compound & system & method & remark & result \\
\hline
subsurface interstitial O under the Ru/Si-terminated CsCl-type RuSi(110) surface & least strongly bound atom of the O adlayer (5.5 nm⁻², 4 per cell), lowest-energy site at a depth of 2.15 to 4.3 Å, other adatoms remaining on the surface & BEEF-vdW on rescaled rev-vdW-DF2 geometries & the same calculation in rev-vdW-DF2 missed its lab check on pure metals; the layer reconstructs the surface, and other reconstructions may be lower & energy difference ΔE with respect to O at the surface adsorption site 3.47 eV \\
gaseous RuClBr3 & name: tribromochlororuthenium & PBE0-D3(BJ)//ωB97X-D3(BJ) & not checked against measurements; a ground state's spin is unsure & adiabatic EA 3.95 eV; vertical detachment energy of the anion 4.34 eV \\